{"compound": "Si: the Si(001) surface with 4 O added, structure 59f481", "method": "DFT (r2SCAN)", "energy from the start [eV]": -3.25}